r2SCAN+rVV10 run on C₁₈H₂₈FeN₁₄O₂Se₂ [P1̄, triclinic] finished: formation energy = -0.12 eV per atom
r2SCAN+rVV10 run on Ba₈AsP₃Br₄ [R3̄m, rhombohedral] finished: formation energy = -1.86 eV per atom
r2SCAN meta-GGA run on monoclinic V₆C₅ [C2/m, monoclinic] finished: formation energy = -0.66 eV per atom
r2SCAN meta-GGA run on In14BiSb [Amm2] finished: formation energy = 0.01 eV per atom
r2SCAN meta-GGA run on Sc4Co3Au [P4/mmm] finished: formation energy = -0.45 eV per atom
r2SCAN meta-GGA run on Ni₅Pt₂Zn₂ [P1̄, triclinic] finished: formation energy = -0.18 eV per atom
r2SCAN meta-GGA run on BiCuZrS₄ [Imma, orthorhombic] finished: formation energy = -0.97 eV per atom
r2SCAN+rVV10 run on KMgPuCl₆ [P3̄1c, trigonal] finished: formation energy = -2.35 eV per atom
r2SCAN+rVV10 run on BiCuPdTe₃ [P2₁2₁2₁, orthorhombic] finished: formation energy = -0.22 eV per atom
r2SCAN meta-GGA run on TiV₂PdN [P4/mmm, tetragonal] finished: formation energy = -0.90 eV per atom
r2SCAN meta-GGA run on MgPdCu₄ [F4̄3m, cubic] finished: formation energy = -0.17 eV per atom
r2SCAN meta-GGA run on V₁₂Zn₃Al [Pmmm, orthorhombic] finished: formation energy = -0.06 eV per atom
r2SCAN meta-GGA run on CaCuN [C2/c, monoclinic] finished: formation energy = -0.63 eV per atom
r2SCAN meta-GGA run on Ag₂RuO₄ [C2/m, monoclinic] finished: formation energy = -0.60 eV per atom
r2SCAN+rVV10 run on Na3Y3ThTe8 [R-3m] finished: formation energy = -1.53 eV per atom
r2SCAN meta-GGA run on Mg₃Pd₁₂Al [P4/mmm, tetragonal] finished: formation energy = -0.50 eV per atom
r2SCAN meta-GGA run on Sc₂RuAg₂ [I4/mmm, tetragonal] finished: formation energy = -0.45 eV per atom
r2SCAN meta-GGA run on SrPb(OH)₂Br₂ [Cm, monoclinic] finished: formation energy = -1.70 eV per atom
r2SCAN meta-GGA run on Fe₂Al [Pnma, orthorhombic] finished: formation energy = -0.19 eV per atom
r2SCAN meta-GGA run on CuPd₃Se₆ [R3, rhombohedral] finished: formation energy = -0.24 eV per atom
r2SCAN meta-GGA run on Ag₆Ga₅Al [C2/m, monoclinic] finished: formation energy = 0.04 eV per atom
r2SCAN meta-GGA run on Ti₄SnGeN₂ [P6̄m2, hexagonal] finished: formation energy = -1.22 eV per atom
r2SCAN+rVV10 run on Cs₅BaI₈ [I4̄, tetragonal] finished: formation energy = -1.69 eV per atom
r2SCAN meta-GGA run on Ba2PtCu [P21/m] finished: formation energy = -0.47 eV per atom
r2SCAN meta-GGA run on La₂ZnPdO₆ [R3̄, rhombohedral] finished: formation energy = -2.41 eV per atom
r2SCAN meta-GGA run on Sr₂ScIr₄Ge₃ [P4̄m2, tetragonal] finished: formation energy = -0.75 eV per atom
r2SCAN+U run on EuCoTeO₆ [P3̄1c, trigonal] finished: formation energy = -1.87 eV per atom
r2SCAN meta-GGA run on Mg₂Au₃Zn₂ [Cmmm, orthorhombic] finished: formation energy = -0.38 eV per atom
r2SCAN meta-GGA run on Ti₉Fe₂Ru₁₈B₈ [P4/mbm, tetragonal] finished: formation energy = -0.60 eV per atom
r2SCAN+rVV10 run on Sr2AuSb2 [C2/m] finished: formation energy = -0.99 eV per atom
r2SCAN meta-GGA run on Ba₂Pd₇In₁₂ [P6̄, hexagonal] finished: formation energy = -0.58 eV per atom
r2SCAN+rVV10 run on Ag₂AsPS₄ [P1, triclinic] finished: formation energy = -0.13 eV per atom